First-principles data

Crystal, Symmetry, System, Method, Calculated band gap [eV]
(100) Ag3 Si1 Te4 surface, I-42m, film 9.2 angstroms in thickness, DFT-PBEsol, 0.0